Computed values

crystal; case; functional; remark; result
Si30C10O55H30 model of organosilicate glass (SiCOH) with a methyl-to-silicon ratio of 1:3; one N2 molecule, at one cell's lowest site, centred 3.42 Å from the nearest atom of the undisturbed glass, closest contact N to H 3.15 Å, at rest; r2SCAN+rVV10; the glass is a bond-switching model; "sum of the net Bader charges of the molecule's atoms 0.00 e; internuclear distance of the molecule's bond 1.112 angstrom; maximum host-atom displacement 0.08 angstrom; distortion energy of the glass matrix 0.00 eV"
bare α-Al2O3(1-102); etch step HCl(g) → Cl (on 1 Al) + H (on 1 O) (HCl splitting its H-Cl bond, starting over Al and O), 1.22 nm² cell; r2SCAN+rVV10; not checked against measurements; "pre-reaction adsorption energy, negative for a bound state -0.56 eV; reaction energy referenced to the separated reactants -2.04 eV"
bare (110) face of tungsten; "reaction Mo(C6H6)2 → C12H11Mo* + H* (by C-H scission) at a full inhibitor layer of acetylacetone (enol) (bound by Hacac → C5H7O2* + ½ H2; 2.7 per nm²), 1.48 nm² cell, gas at 10 Pa"; transition-state theory on optB88-vdW//r2SCAN+rVV10; "not checked against measurements; a structure isn't fully relaxed; assumes that the H is carried off; from a constrained structure, not a true saddle; the top may be a constrained point on the way into the layer; with estimated vibrations"; "lg(r_net / s⁻¹) per site, competing pathways excluded, T = 150 °C -31.4; lg(r_net / s⁻¹) per site, competing pathways excluded, T = 250 °C -25.7; lg(r_net / s⁻¹) per site, competing pathways excluded, T = 350 °C -21.8"
In-Ga-Zn oxide (amorphous, 2:1:2 metal atomic ratio); "O atom (neighbours In at 2.09 Å (which has 5 O), In at 2.12 Å (4 O), In at 2.23 Å (6 O), In at 2.47 Å (7 O); 2.52 Å from the defect) at an O vacancy (charge 0; the missing O was bonded to 3 In; nearest metals In at 1.8 Å, In at 1.9 Å, In at 2.5 Å, In at 3.2 Å and Zn at 3.5 Å), 1 eV broadening, energy scale calibrated to ZnO's measured peak"; LAK with a full core hole on r2SCAN geometries; "not checked against measurements; a learned potential made the glass"; "absolute height of the 1st of 3 peaks in the oxygen K-edge absorption spectrum 0.99 Mb; O K-edge absorption cross section at the 2nd of 3 peaks 0.61 Mb; O K-edge XANES intensity at the top of peak 3 of 3 (as a cross section) 0.38 Mb"